Computed values

formula; symmetry; theory; frequency of the lowest Γ-point optical mode (negative values denote imaginary frequencies) [cm-1]; mean electronic dielectric constant ε∞; long-wavelength index of refraction (isotropic average); double refraction (ne − no)
Ba₂HFI₂; P4̄m2; PBEsol; 65.16; 4.382; 2.093; -0.003